P-doped SnO2 (P42/mnm, 6.25% of Sn sites substituted, 1.7×10²¹ cm⁻³), periodic dopants in the neutral charge state, lattice vectors of the r2SCAN-relaxed undoped host, spin-orbit effects omitted by TASK on r2SCAN geometries (remark: not checked against measurements) => Fermi level above the conduction band edge (undoped host with as many electrons in jellium) 1.505 eV
otherwise bare Y2O3(111) slab in the bixbyite structure carrying 6.2 adsorbed HF per nm², A = 1.94 nm² per surface cell by r2SCAN+rVV10 (remark: a rebuilt layer, which a real surface needn't reach) => mean Bader charge (added H bonded to 1 O) 0.58 e, mean H-O bond length (added H bonded to 1 O) 0.965 Å
C (Fd-3m), Ag on C's site, with the pure elements as reservoirs by rev-vdW-DF2 with HSE06 band edges (remark: not converged with the cell's size; not checked against measurements) => formation energy with Fermi level in mid gap 14.50 eV, most stable charge with Fermi level in mid gap 0.00 e
4H-silicon carbide, Rh interstitial (Rh_{i}), overall spin moment 0 μB when the defect charge is +3, 1 μB when it is +2 by DD-r2SCAN (remark: such values missed their lab check) => relaxation energy (charge +3, from the geometry of charge +2) 0.44 eV, Huang Rhys factor (charge +3, from the geometry of charge +2) 6.8, effective phonon energy (charge +3, along the +3/+2 configuration coordinate) 59 meV, relaxation energy (charge +2, from the geometry of charge +3) 0.41 eV, Huang Rhys factor (charge +2, from the geometry of charge +3) 6.5, effective phonon energy (charge +2, along the +3/+2 configuration coordinate) 55 meV
a-InGaZnO4 model prepared by cooling at 3 K/ps, In atom (bonded to 6 O; 3.91 Å from the defect) at interstitial H (charge +1; as a hydroxyl; nearest metals Zn at 2.4 Å, In at 2.7 Å, Zn at 2.9 Å, Ga at 3.0 Å and Zn at 3.0 Å) by HSE06 on r2SCAN geometries (remark: such values missed their lab check, which had only other elements; a learned potential made the glass; includes a lasting rearrangement of the glass) => quadrupole coupling C_Q of ¹¹⁵In -119 MHz
fcc Ca (Fm-3m), (111) top surface, current in that plane and perpendicular to [10-1], single crystal with fully diffuse surfaces by r2SCAN + a Boltzmann size-effect model => thin-film resistivity at 295 K (5 nm thick) 16.2 μΩ cm, thin-film resistivity at 295 K (10 nm thick) 11.4 μΩ cm, thin-film resistivity at 295 K (20 nm thick) 8.77 μΩ cm
Mo (molybdenum) (Im-3m, No. 229), uniaxial deformation normal to the (100) planes, Poisson effect suppressed by r²SCAN => lowest phonon frequency (over a small supercell's wavevectors without the translations, negative if imaginary, at 6% tensile strain) 2.95 THz, lowest phonon frequency (over a small supercell's wavevectors without the translations, negative if imaginary, at 9% tensile strain) 2.09 THz
(100) silicon with a 2×1 dimer reconstruction and every dimer atom singly H-terminated, etch step H2O2(g) → H2O (near the surface, with no covalent bond to it) + O (on the site's own Si and its neighbour Si), with the surface's Si-Si parted (the first reaction of H2O2 near the Si-O back bond of (*O)(*Si)(*SiH)SiH; O inserted in one of its back bonds), 1.18 nm² slab model by HSE06-D3(BJ)//r2SCAN+rVV10 with a ωB97M-V cluster correction (remark: r2SCAN+rVV10 missed its lab check on barriers; another bond may react more easily) => activation barrier (from the adsorbed state) 1.16 eV, transition-state energy (relative to the separated reactants) 0.82 eV, reverse barrier 6.74 eV, overall barrier (largest rise from any state to a later one) 1.16 eV
a-InGaZnO (In:Ga:Zn = 1:1:2), O atom (bonded to 1 In, 2 Ga and 1 Zn; 3.92 Å from the defect) at an O vacancy holding one H (charge -1; as H on metal; the missing O was bonded to 2 In and 2 Zn; nearest metals In at 1.7 Å, Zn at 1.9 Å, Zn at 2.0 Å, Zn at 2.6 Å and Zn at 3.3 Å) by r²SCAN (remark: such values missed their lab check; a learned potential made the glass; it may ionize in a larger cell; metals trap two of the electrons, and in HSE06 such forms are almost never as stable as charge +1; includes a lasting rearrangement of the glass) => quadrupole coupling C_Q of ¹⁷O 2.86 MHz, field-gradient asymmetry η 0.40
the reaction CH2NH2* → CH2NH* + H* on Si-terminated NiSi2(111) by rev-vdW-DF2 => N-H distance in the transition state (breaking bond) 1.54 Å, magnitude of the transition state's imaginary frequency (rigid slab) 1216 cm-1, net Bader charge on the adsorbate in the transition state -1.21 e, zero-point correction to the forward barrier -0.17 eV
the gas-phase dissociative electron attachment e⁻ + GaF3(C2H4) → GaF3⁻ + C2H4 by PBE0-D3(BJ)//ωB97X-D3(BJ) (remark: not checked against measurements) => thermochemical threshold energy at 0 K -1.16 eV
clean TiN(100), surface N atom (bonded to 2 Ti, and to N of the adsorbate; 1.1 Å above the adsorbate-free surface's top heavy atom) beside adsorbed atomic N, areal coverage of 0.86 per square nanometer by r2SCAN on r2SCAN+rVV10 geometries (remark: a bond of the surface opens) => Bader charge of N (ground state) -0.80 e, Bader charge of N (with the core hole, counting its charge) -0.85 e
gaseous AlMe2(O2CH)⁻, doublet, anion of: (formato)dimethylaluminium by ωB97X-D3(BJ) (remark: the ion is at best metastable) => zero-point energy 2.526 eV
the reaction CCHC* → CHC* + C* on Ir(211) by rev-vdW-DF2 (remark: not checked against measurements) => reaction energy (each species adsorbed separately) -0.47 eV
Ru (ruthenium metal) (P63/mmc, No. 194), Cr substituting for Ru at the basal ⟨a⟩ edge dislocation, b = 1/3⟨11-20⟩, line direction ⟨1-100⟩, slip plane (0001), one defect per 9.3 Å of dislocation line by PBEsol => distance from Cr to its nearest atom (in the bulk) 2.6 Å, Löwdin charge of Cr (in the bulk) 0.34 e
CO2 adsorbed on hydroxylated monoclinic HfO2(-111), with 2.3 terminal OH, 2.3 bridging OH and 2.3 H2O per nm², coverage 0.76 per nm², intact by RPBE-D3//r2SCAN+rVV10 (remark: not checked against measurements) => adsorption energy (negative if bound) -0.08 eV
dangling bond on an N atom bonded to three Ga, near SiO2/polar-GaN interfaces, interface 2 (SiO2 on N-polar GaN(000-1)), 1.1 Å into the GaN by HSE06 (remark: one site in one model; shallow levels aren't counted) => stable charge with the Fermi level at the VBM of GaN 0.00 e, stable charge with the Fermi level at the CBM of GaN -1 e
the gas-phase dissociative ionization e⁻ + CF3OCF=CF2 → CF2CFO⁺ + CF3 + 2 e⁻, parent molecule: perfluoro(methyl vinyl ether) by ωB97M-V//ωB97X-D3(BJ) => thermochemical threshold energy at 0 K 11.93 eV
manganese–bromine neutral-atom pair in isolation, lowest-energy spin-unrestricted solution found by scalar-relativistic r2SCAN => expectation value of S² (0.6 Å apart) 2.02, expectation value of S² (0.7 Å apart) 2.01, expectation value of S² (0.8 Å apart) 0.00, expectation value of S² (0.9 Å apart) 2.03, expectation value of S² (1 Å apart) 2.10, expectation value of S² (1.1 Å apart) 6.01
aqueous [Zn(NH3)2(H2O)4]²⁺, octahedral, singlet by ωB97M-V/SMD//B3LYP-D4 with no outer waters => Wiberg bond order from Zn to ammonia 0.17, Wiberg bond order from Zn to water 0.09
an isolated pair of neutral K and Te atoms, lowest electronic state found, head-on collision, by centre-of-mass energy by scalar-relativistic CCSD(T) (remark: not checked against measurements) => distance of closest approach (at 1 eV) 2.217 Å, distance of closest approach (at 3 eV) 2.066 Å, distance of closest approach (at 10 eV) 1.788 Å, distance of closest approach (at 30 eV) 1.478 Å, distance of closest approach (at 100 eV) 1.157 Å, distance of closest approach (at 300 eV) 0.862 Å
a-InZnO (In:Zn = 1:1), O atom (bonded to 2 In and 2 Zn; 2.54 Å from the defect) at an O vacancy holding two H (charge 0; as two H on metals; the missing O was bonded to 2 In and 1 Zn; nearest metals Zn at 1.9 Å, In at 2.0 Å, In at 2.1 Å, In at 3.1 Å and In at 3.4 Å) by LAK on r2SCAN geometries (remark: such values missed their lab check; a learned potential made the glass; includes a lasting rearrangement of the glass) => quadrupole coupling C_Q of ¹⁷O -2.17 MHz
CuCl2(001), reaction Cu* + 2 Cl* + 2 Hhfac(g) → Cu vacancy + Cu(hfac)2(g) + 2 HCl(g) at a top Cu atom (originally bonded to 4 Cl), 1.67 nm² cell by HSE06-D3(BJ)//r2SCAN+rVV10 (remark: r2SCAN+rVV10 missed its lab check on which materials etch; a lower magnetic state may exist; its electronic state is in doubt) => overall reaction energy per atom removed 3.13 eV
AlP (aluminium phosphide) (F-43m, No. 216), non-dissociated screw dislocation, Burgers vector 1/2⟨110⟩, line along ⟨110⟩, core structure: shuffle set, in the middle of a six-membered ring, dipole array with cores 19 Å apart by HSE06 on r2SCAN geometries (remark: this method missed its lab check) => highest filled level above the bulk valence band (with a bulk gap of 2.28 eV) 0.26 eV, lowest empty level above the bulk valence band (with a bulk gap of 2.28 eV) 2.18 eV
initially bare MgO(100), after adsorbing 8.5 HF per nm², 1.41 nm² cell by r2SCAN+rVV10 (remark: a rebuilt layer, which a real surface needn't reach; from a provisional projection) => mean ICOHP of the intact back bonds to O before the modification (lifted surface Mg bonded to 3 F of the added atoms) -1.41 eV, mean ICOHP of the intact back bonds to O after the modification (lifted surface Mg bonded to 3 F of the added atoms) -1.44 eV
gas-phase ion-pair formation e⁻ + InH2(SiMe3) → InH(SiMe3)⁺ + H⁻ + e⁻ by PBE0-D3(BJ)//ωB97X-D3(BJ) (remark: not checked against measurements) => thermochemical threshold energy at 0 K 7.92 eV
H2S adsorbed on the hydroxylated (10-10) surface of wurtzite ZnO carrying 3.0 terminal OH, 3.0 bridging OH and 3.0 H2O per nm², associative (non-dissociative) adsorption at 0.75 nm⁻² by r2SCAN+rVV10 (remark: at best metastable, as a reacted form is lower in r2SCAN+rVV10) => deformation energy of the surface 0.04 eV, deformation energy of the adsorbate 0.00 eV, interaction energy of the deformed adsorbate and surface -0.44 eV, nonlocal dispersion term of the adsorption energy -0.16 eV, zero-point energy change on adsorption 0.06 eV, highest harmonic wavenumber of the adsorbate 2645 cm-1
fcc Ag(111) / fcc Ir(111) interface, bottom-to-top order, 12:13 surface-cell match, maximum strain 1.3%, 16° twist between close-packed rows of successive crystals by PBEsol (remark: the same calculation in r2SCAN missed its lab check; an idealized interface) => work of adhesion (between the lower Ag and the upper Ir) 2.65 J/m²
additional ruthenium atom in the amorphous Si4O5N2 matrix, charge state +1, averaged over cells by r²SCAN (remark: not checked against measurements; a learned potential made the glass) => barrier to migrate 10 Å from its lowest site 2.13 eV
SiO2 on Si0.75Ge0.25(001) pseudomorphic to Si, O atom (bonded to 2 Si at 1.61 Å with an angle of 157°; 3.5 Å from the defect's centre; 2.2 Å into the amorphous SiO2 from the interface) at a Si dangling bond (backed by three Si) with As in place of the Si (charge 0; 0.6 Å into the Si0.75Ge0.25 from the interface) in a stack by r2SCAN ΔSCF on HSE06 geometries (remark: atoms' shifts narrowly missed their lab check; one small model of the interface; the alloy is an ordered stand-in) => core-level O 1s binding-energy shift (relative to the mean line inside the amorphous SiO2 without the defect) -0.14 eV
amorphous In-Ga-Zn oxide (In:Ga:Zn = 2:3:1), In atom (bonded to 6 O at 2.07 to 2.48 Å), defect-free, quenched sample 2 by r2SCAN with semicore states (remark: such values missed their lab check, which had only other elements; a learned potential made the glass; the sign means little, as η is near 1) => quadrupole coupling C_Q of ¹¹⁵In 254 MHz
gas-phase dissociative electron attachment e⁻ + Hf(NH2)2(NMe2) → Hf(NH2)(NMe2)⁻ + NH2 by CCSD(T)//ωB97X-D3(BJ) (remark: not checked against measurements) => thermochemical threshold energy at 0 K 4.11 eV